| crystal | symmetry | system | theory | remark | highest spin moment of any atom [Bohr magnetons] |
|---|---|---|---|---|---|
| Fr2MnCl4 | I4/mmm | - | GAM | - | 4.510 |
| KH3Cu2P2O8F2 | C2/m | - | MS-B86bl | - | 0.727 |
| melilite-type Ba2CuGe2O7 | - | (100) slab, film 12.7 angstroms in thickness | PBEsol+U | - | 0.686 |
| Sr2CuP2O8 | C2/m | - | SOGGA11 | not the ground state | 0.642 |